With r2SCAN, we obtain for HfZrTiNi2Pd2As4 in Pm an elastic stiffness constant C46 of 4.0 GPa. Calculations on monoclinic Cs₃Np₂ZrSe₆ in C2/m with r2SCAN+rVV10 yield a size of the spin moment per neptunium atom with spin-orbit interaction included of 3.61 Bohr magnetons and a size of the spin moment per zirconium atom with spin-orbit interaction included of 0.41 Bohr magnetons.